First-principles data

[r2SCAN meta-GGA] amorphous ternary oxide containing indium and zinc in a mole ratio of 5 to 1, O atom (bonded to 2 In and 1 Zn; 2.78 Å from the defect) at an O vacancy holding one H (charge -1; as H on metal; the missing O was bonded to 3 In; nearest metals In at 1.9 Å, In at 2.0 Å, In at 3.4 Å, In at 3.5 Å and Zn at 3.5 Å) (remark: not checked against measurements; a learned potential made the glass; it may ionize in a larger cell; metals trap two of the electrons, and in HSE06 such forms are almost never as stable as charge +1; without the cell's charged background, about 0.2 eV higher per unit of positive charge; with the core hole its sign may differ): initial-state O 1s binding-energy shift (relative to its element's mean in the defect-free film) = -0.67 eV, initial-state O 1s binding-energy shift (relative to the same atom without the defect) = 0.17 eV
[PBE0-D3(BJ) on r²SCAN+rVV10 geometries] a-Ga₂O₃, reaction Ga-O + H2 → Ga-H + H-O of one molecule with one Ga-O bond, scission of a representative 1.84 Å bond, with 5 O around the attacked gallium and 3 Ga around the leaving oxygen, whose other bonds lie 99° and 129° from it (remark: not checked against measurements; a learned potential made the glass; the search is unsure in glasses with a metal): energy of the molecule beside the bond before it reacts (relative to the free gas and the empty glass) = 0.01 eV
[r2SCAN meta-GGA] interstitial carbon near the 4H-SiC(0001)/Al₂O₃ interface, 2.8 Å into the amorphous Al2O3 from interface 1, the Si face, (0001), of 4H-SiC against Al2O3, bonded to 1 Al + 2 O at charge +2, bonded to 2 Al + 1 H + 1 O at charge -2 (remark: one site in one model; its rebonding leaves an atom further out short of a bond; the defect moves or rebonds away from this site; the same calculation in HSE06 missed its lab check): transition level above valence band of 4H-SiC (0/-1) = 1.34 eV
[PBEsol on HSE06 geometries] HfZrO₄ (hafnium zirconate) (space group No. 7), defect pair of C on the O site and Ta on the Hf site (CO–TaHf), polar orthorhombic phase, Hf and Zr in alternate (001) planes, charge 0, spin 1/2, on the O site with 2 Hf and 1 Zr at a mean 2.11 Å, about C1 symmetry, nucleus: O with 2 Zr at 2.03 to 2.15 Å and 1 Hf at 2.12 Å, 2.91 Å from the atom with the most spin (remark: this charge is never the stable one): isotropic ¹⁷O hyperfine coupling a = -8.09 MHz, axial ¹⁷O hyperfine coupling b (A∥ = a + 2b) = -3.49 MHz, quadrupole coupling eQVzz/h of ¹⁷O = 1.37 MHz, net spin on the atom (in its Voronoi cell) = 0.022 electrons
[HSE06-D3(BJ)//r²SCAN+rVV10] α-cristobalite SiO2(101) with 4.9 single silanols per nm², reaction O-Sn(NMe2)3* + H2 → O-SnH(NMe2)2* + HNMe2 (co-reactant's ligand exchange; following O-H* + Sn(NMe2)4 → O-Sn(NMe2)3* + HNMe2; the grafted Sn is bonded to one O of the surface), 1.63 nm² cell: lowest unoccupied level of the slab (after the step, with any gaseous product gone, relative to vacuum) = -0.99 eV
[HSE06 hybrid DFT] monoclinic ZrO2 (space group P21/c), Ge on Zr's site next to Y on Zr's site, charge 0, spin 1/2, about C1 symmetry, nucleus: O with 1 Ge at 1.87 Å, 1 Zr at 2.19 Å and 1 Y at 2.59 Å, 2.2 Å from the atom with the most spin (remark: a lower, rearranged state exists): isotropic ¹⁷O hyperfine coupling a = -53.5 MHz, axial ¹⁷O hyperfine coupling b (A∥ = a + 2b) = -71.2 MHz, quadrupole coupling eQVzz/h of ¹⁷O = 8.11 MHz, field-gradient asymmetry η = 0.47, net spin on the atom (in its Voronoi cell) = 0.445 electrons, net s spin on the atom (in its PAW sphere) = 0.010 electrons
[HSE06 hybrid DFT] anatase (titanium(IV) oxide), defect pair of N on the O site and N on the O site (NO–NO), charge -1, spin 1/2, about C1 symmetry, nucleus: N with 3 Ti at 1.96 to 2.05 Å, part of the defect and with the most spin (remark: this charge is never the stable one): principal ¹⁴N hyperfine value (smallest in size) = -13.7 MHz, principal ¹⁴N hyperfine value (middle in size) = -14.2 MHz, principal ¹⁴N hyperfine value (largest in size) = 87.6 MHz, core-polarization part of the isotropic ¹⁴N hyperfine coupling = -35.9 MHz
[HSE06 hybrid DFT] cubic strontium titanium trioxide (space group No. 221), Ir on the Ti site (IrTi), each chemical potential set to the energy per atom of the pure element (remark: a hybrid suits this metal reservoir poorly; not checked against measurements): formation energy with Fermi level in mid gap = 7.93 eV, most stable charge with Fermi level in mid gap = 1 e, formation energy with Fermi level at valence band top (charge +2) = 4.84 eV, formation energy with Fermi level at valence band top (charge +1) = 6.27 eV, formation energy with Fermi level at valence band top (charge 0) = 7.96 eV, formation energy with Fermi level at valence band top (charge -1) = 9.80 eV
[r²SCAN+rVV10] otherwise bare InAs(110), reaction C2H5* + H* → C2H6(g) (recombinative desorption) at two bonded surface atoms (In-C2H5 and As-H), A = 1.57 nm² per surface cell: Bader charge of the reacting As atom at the transition state = -0.61 e, Bader charge of the reacting In atom at the transition state = 0.90 e, Bader charge of the reacting H atom at the transition state = 0.00 e, Bader charge of the reacting C atom at the transition state = -0.32 e
[G0W0@ωB97X-D3(BJ)//ωB97X-D3(BJ)] gaseous Zn(tBu)2, name: bis(tert-butyl)zinc (remark: not checked against measurements): binding energy of occupied level 14 (counted from the highest, with levels of like energy grouped) = 17.7 eV, binding energy of occupied level 15 (counted from the highest, with levels of like energy grouped) = 18.1 eV, binding energy of occupied level 16 (counted from the highest, with levels of like energy grouped) = 22.0 eV, binding energy of occupied level 17 (counted from the highest, with levels of like energy grouped) = 24.8 eV
[r2SCAN meta-GGA] RhSi (rhodium monosilicide) (space group No. 62), P interstitial migration, between jumps P replaces a lattice Si and forces it out, taken at the rate-limiting saddle for 3D migration, where P adjoins 4 Si and 6 Rh and host Si lies off the regular sites: shortest P-Si distance = 2.23 Å, shortest P-Rh distance = 2.36 Å, distance of P from the nearest ideal Si site (a vacated one) = 1.62 Å
[HSE06 hybrid DFT] Si₂CN₄ (silicon carbodiimide nitride) (space group No. 41), W on the Si site (WSi): distance from the W atom to its nearest neighbour, N (charge -1) = 1.96 Å, displacement of the W atom from the lattice site (charge -1) = 0.32 Å, distance from the W atom to its nearest neighbour, N (charge -2) = 1.69 Å, displacement of the W atom from the lattice site (charge -2) = 0.88 Å, distance from the W atom to its nearest neighbour, N (charge -3) = 1.80 Å, displacement of the W atom from the lattice site (charge -3) = 0.87 Å